Calculated properties

When TaHfN3 (Pnma, orthorhombic) is calculated with r²SCAN, the theoretical density is 11.70 g/cm3 and the crystal binding energy relative to isolated atoms is 7.24 eV atom⁻¹. When the (111) surface of Ca2CuNiN2 (P42/mnm) is calculated with PBEsol, the γ_surf is 1.30 J m-2.